formula & space group & system & functional & remark & result \\
\hline
MoSeTe & No. 186 & 2D slab, 2L & rev-vdW-DF2 & - & average nearest-neighbor distance ⟨d$_{NN}$⟩ 2.610 Å; distance between the outermost atomic planes 10.27 Å; mean interlayer distance 6.772 Å \\
(11$\bar{2}$0)-oriented FeCo$_{2}$Ni$_{2}$ surface & No. 160 & 7.4 Å thick film & DFT (LDA) & - & magnetic moment 1.49 μB per atom \\
(001)-oriented HgP$_{2}$ surface & No. 96 & 19.6 Å thick film & HISS & - & ionization energy 5.33 eV \\
Hf$_{2}$TaNb$_{3}$C$_{6}$ & No. 164 & neutral missing niobium atom (V$_{Nb}$) (site 1 of 2), 36 atoms per supercell & DFT (r2SCAN) & - & average nearest-neighbor outward relaxation at the defect site 0.071 Å; largest atomic shift in the host crystal 0.089 Å \\
(010)-oriented Fe$_{2}$Pt$_{3}$Al surface & No. 65 & 11.7 Å thick film & hybrid DFT (HSE06) & - & theoretical E$_{g}$ 0.00 eV \\
Hf$_{3}$ZrC$_{4}$ & No. 123 & neutral missing zirconium atom (V$_{Zr}$), 32 atoms per supercell & hybrid DFT (HSE06) & - & density of states within about 0.4 eV of the Fermi energy 0.178 states/eV per atom \\
Sr$_{2}$Au$_{3}$CuGa$_{4}$ & No. 21 & neutral missing gold atom (V$_{Au}$) (4-fold site), supercell size: 30 atoms, reference: pure elements & hybrid DFT (HSE06) & doubtful: it includes the strain energy of another functional's geometry & ΔE$_{f}$ 1.01 eV \\
NaBH$_{3}$ & No. 2 & - & PET-OMAD-S (machine-learned potential) & - & bulk elastic modulus 24 GPa \\
vanadium(III) oxyfluoride (VOF) & No. 62 & - & hybrid DFT (HSE06) & - & magnetic moment 0.67 μB per atom \\
RbLaS2 & R-3m & (11-20) surface, 8.5 Å film & WC & - & ionization energy 4.02 eV \\
Zr2V3Mn & R-3m & - & mTASK & - & density of states within about 0.4 eV of the Fermi energy 0.959 states/eV per atom \\
Nb$_{2}$SSe$_{3}$ & No. 187 & - & GFN1-xTB (tight binding) & - & density of states within about 0.4 eV of the Fermi energy 1.129 states/eV per atom \\
InGa5S6 & P3m1 & Al substituting for In, 1 in 4 & DD-RSH-CAM & - & theoretical largest energy gap near the Fermi level 2.471 eV; theoretical HOMO-LUMO energy gap ΔE$_{HL}$ 2.471 eV \\
Zr$_{4}$C$_{2}$NO & No. 166 & neutral missing oxygen atom (V$_{O}$), supercell size: 32 atoms, reference: pure elements & hybrid DFT (HSE06) & doubtful: it includes the strain energy of another functional's geometry & ΔE$_{f}$ 4.66 eV \\
AgPS & No. 62 & tellurium substituting for sulfur (Te$_{S}$), site fraction 1/8 & BEEF-vdW & doubtful: it includes the strain energy of another functional's geometry & energy of substitution 0.82 eV \\
(110)-oriented V$_{3}$GaC surface & No. 63 & 11.3 Å thick film & HSE12 & - & density of states within about 0.2 eV of the Fermi energy 0.272 states/eV per atom \\
Ba$_{8}$V$_{7}$O$_{22}$ & No. 166 & titanium substituting for vanadium (Ti$_{V}$) (site 4 of 4), site fraction 1/7 & DFT-PBEsol & - & density of states within about 0.4 eV of the Fermi energy 0.220 states/eV per atom; spin polarisation in the vicinity of the Fermi level 50.52 %; net spin magnetization integrated over the cell 4 μ_B; largest atomic spin magnetic moment 1.235 μ_B \\
TiCo$_{2}$Ni & No. 123 & neutral missing nickel atom (V$_{Ni}$), supercell size: 32 atoms, reference: pure elements & MACE-MPA-0 (machine-learned potential) & - & ΔE$_{f}$ 2.41 eV \\
(110)-oriented In$_{5}$S$_{7}$ surface & No. 12 & 7.2 Å thick film & PET-MAD-S 1.6 (machine-learned potential) & - & surface energy γ 0.49 J m⁻² \\
cristobalite-type germanium dioxide & No. 92 & neutral oxygen self-interstitial (O$_{i}$), 24-atom supercell, O-rich conditions & MS1 & doubtful: it includes the strain energy of another functional's geometry & ΔE$_{f}$ 1.60 eV \\
La$_{2}$Pt$_{2}$In & No. 127 & lead substituting for indium (Pb$_{In}$), site fraction 1/6 & DFT (r2SCAN) & - & cell parameter a 7.969 Å; lattice parameter c 3.914 Å; mean distance between the dopant and its 4 nearest neighbours 3.211 Å; change in average atomic volume 0.347 % \\
alpha-tin monosulfide & No. 62 & iridium substituting for tin (Ir$_{Sn}$), site fraction 1/16 & r2SCAN+rVV10 & - & net spin magnetization integrated over the cell 1 μ_B; largest atomic spin magnetic moment 0.439 μ_B \\
cadmium gallate (CdGa$_{2}$O$_{4}$) & No. 111 & neutral missing cadmium atom (V$_{Cd}$), supercell size: 28 atoms, reference: pure elements & DFT-PBEsol & - & ΔE$_{f}$ 5.35 eV \\
Hf$_{3}$Ti$_{3}$GeSi$_{2}$ & No. 157 & tantalum substituting for hafnium (Ta$_{Hf}$), site fraction 1/9 & DFT-PBEsol & - & energy of substitution 0.33 eV \\
YbRh$_{6}$P$_{4}$ & No. 143 & selenium substituting for phosphorus (Se$_{P}$) (9-fold site), site fraction 1/12 & DFT (r2SCAN) & doubtful & density of states within about 0.4 eV of the Fermi energy 1.676 states/eV per atom \\
TiNbV4 & F-43m & Ta substituting for Nb, 1 in 4 & DFT (r2SCAN) & - & energy of substitution -0.15 eV \\
(100)-oriented BaIr$_{2}$As$_{2}$ surface & No. 139 & 6.1 Å thick film & DFT-PBEsol & - & theoretical E$_{g}$ 0.00 eV \\
Rb$_{2}$VBr$_{6}$ & No. 225 & - & DFT-PBEsol & - & cell parameter a 10.30 Å \\
Y$_{2}$Sc$_{4}$Ge$_{3}$O$_{2}$ & No. 139 & neutral missing yttrium atom (V$_{Y}$), 33 atoms per supercell & r2SCAN+rVV10 & - & density of states within about 0.4 eV of the Fermi energy 0.380 states/eV per atom \\
CrAl & No. 129 & neutral hydrogen in an interstitial position (H$_{i}$), 32 atoms per supercell & HSE12s & - & density of states within about 0.4 eV of the Fermi energy 0.334 states/eV per atom \\
C15 TiCr$_{2}$ & - & molybdenum substituting for chromium (Mo$_{Cr}$), site fraction 1/16 & hybrid DFT (HSE06) & - & energy of substitution -0.72 eV \\
NaCl-type cadmium selenide & - & ruthenium substituting for cadmium (Ru$_{Cd}$), 12.5% Ru doping & DFT (r2SCAN) & - & cell parameter a 5.615 Å; mean distance between the dopant and its 6 nearest neighbours 2.616 Å; change in average atomic volume -3.649 % \\